Simulation summary

## Si₂ON₂ in Pbca
DFT (PBE) results
net magnetization: 0.00 μ_B/atom

## TlLaBr₆ in R3
r2SCAN meta-GGA results
net magnetization: 0.00 μ_B/atom

## TaVN₃ in Pnma
r2SCAN meta-GGA results
net magnetization: 0.00 μ_B/atom

## RhOF in P2₁/c
r2SCAN meta-GGA results
net magnetization: 0.00 μ_B/atom

## NiCu₂Zn in I-4m2
r2SCAN meta-GGA results
net magnetization: 0.00 μ_B/atom

## Cs₂CdBr₄ in Fd-3m
DFT (PBE) results
net magnetization: 0.00 μ_B/atom

## Cr₂Ru₂C in P-3m1
DFT (PBE) results
net magnetization: 0.00 μ_B/atom

## Li4AuAs2 in C2/m
r2SCAN meta-GGA results
net magnetization: 0.00 μ_B/atom

## Sr2CaSnS4 in P2/m
r2SCAN+rVV10 results
net magnetization: 0.00 μ_B/atom

## TiSnF₈ in P4/mmm
r2SCAN+rVV10 results
net magnetization: 0.00 μ_B/atom

## Ra₂ScTaO₆ in Fm-3m
r2SCAN meta-GGA results
net magnetization: 0.00 μ_B/atom

## CsIBr2 in R-3m
r2SCAN+rVV10 results
net magnetization: 0.00 μ_B/atom

## Zr5Sn in P-62m
r2SCAN meta-GGA results
net magnetization: 0.00 μ_B/atom

## La2O2Te in I4/mmm
HSE06 hybrid DFT results
net magnetization: 0.00 μ_B/atom

## Po₃O₄Te₂ in R-3m
r2SCAN+rVV10 results
net magnetization: 0.00 μ_B/atom

## Na₃WO₃N in Pmn2₁
r2SCAN+rVV10 results
net magnetization: 0.00 μ_B/atom

## Cd(OH)2 in Cm
r2SCAN+D3 results
net magnetization: 0.00 μ_B/atom

## VF₂ in I4₁/amd
r2SCAN+U results
net magnetization: 0.00 μ_B/atom

## TbRhZn in Pnma
DFT (PBE) results
remark: 4f moments left out
net magnetization: 0.00 μ_B/atom

## LiNi5CoO8 in P-1
r2SCAN meta-GGA results
remark: the magnetic order is undecided
net magnetization: 0.00 μ_B/atom

## high-pressure hexagonal Li₂CO₃
r2SCAN meta-GGA results
net magnetization: 0.00 μ_B/atom

## CsNaSn2 in P21/c
r2SCAN meta-GGA results
net magnetization: 0.00 μ_B/atom

## Na₂Tl₄(CO₃)₃ in Cm
r2SCAN meta-GGA results
net magnetization: 0.00 μ_B/atom

## ZnNiMn₂F₈ in Immm
DFT (PBE) results
net magnetization: 0.67 μ_B/atom

## Ca₂CoRuO₅ in Cc
r2SCAN+U results
net magnetization: 0.11 μ_B/atom

## Ti3HgN in Cmcm
r2SCAN meta-GGA results
net magnetization: 0.00 μ_B/atom

## Cs₃Fe₂Cl₇F₂ in C2
r2SCAN+U+rVV10 results
net magnetization: 0.00 μ_B/atom

## Sr2Ru3O10 in C2/m
DFT (PBE) results
net magnetization: 0.00 μ_B/atom

## NaNiMnO₄ in P-1
r2SCAN+rVV10 results
remark: the magnetic order is undecided
net magnetization: 0.29 μ_B/atom

## YF3 in Pm-3m
r2SCAN meta-GGA results
net magnetization: 0.00 μ_B/atom

## Fe₃O₄ in I4₁/amd
r2SCAN+U results
net magnetization: 0.86 μ_B/atom
measured: Fe3O4 (spinel, Fd-3m): saturation moment per atom = 0.6 μB (from saturation magnetisation)

## LiSrN in P42/mmc
r2SCAN meta-GGA results
net magnetization: 0.00 μ_B/atom